Calculated properties

trigonal Hg₂Zn₂SeTe₃ [P3m1]; SevenNet-0+D3(BJ) (machine-learned potential); shear modulus (VRH average) 9.78 GPa; E_Hill 27.41 GPa; C11 58.24 GPa; C12 41.89 GPa; C13 35.92 GPa; C33 73.76 GPa
cubic TiTa₂Mo [Fm-3m]; EAM (force field); shear modulus (VRH average) 63.80 GPa; E_Hill 170.4 GPa; structural energy difference relative to the Immm form 13.01 meV per atom; Poisson's ratio (Voigt–Reuss–Hill average) 0.336; longitudinal wave velocity of the polycrystalline aggregate 4.619 km s⁻¹; transverse sound velocity v_t of the polycrystalline aggregate 2.297 km s⁻¹